Cd₆SeSnTe₆ [Cm, #8], on the lattice of SnGe6SeTe6 / GGA-PBE / calculated electronic band gap 0.0 eV
Ge₂IrNi₃Si₂ [I4mm, #107] / r²SCAN / calculated electronic band gap 0.0 eV
S₄SnZr [P2/m, #10], at 0.5 GPa / HSE06 / calculated electronic band gap 0.4 eV
α-HScO2 [Pnma] / HSE06 / calculated electronic band gap 6.5 eV
MoTe₄W, two-dimensional (2D) nanosheet / HSE06@PBE / calculated electronic band gap 1.7 eV
tetragonal hafnium oxide, at 2.5 GPa / HSE06@PBE / calculated electronic band gap 6.5 eV; vs lab value: HfO2 (amorphous) at ambient pressure: band gap 5.7 eV (electron energy loss spectroscopy)
Al2PAs [R3m], +0.75% biaxial strain in the (0001) plane / HSE06@PBE / calculated electronic band gap 2.1 eV
Ga₂O₅Ti [C2/c, #15], +1.6% uniaxial strain along [010], other dimensions held / optB88-vdW / calculated electronic band gap 2.2 eV
AlB₅N₆ [R32, #155], -0.8% uniaxial strain along [11-20] / PBE+D3(BJ) / calculated electronic band gap 3.8 eV
HfMoO₅ [Pmn2₁, #31], at 2 GPa / HSE06@PBE / calculated electronic band gap 2.4 eV
cubic perovskite silver tantalate, -3% biaxial strain in the (001) plane / HSE06@PBE / calculated electronic band gap 3.4 eV
O₈Sn₃Ti [Immm, #71], -3% uniaxial strain along [100] / HSEsol / calculated electronic band gap 3.5 eV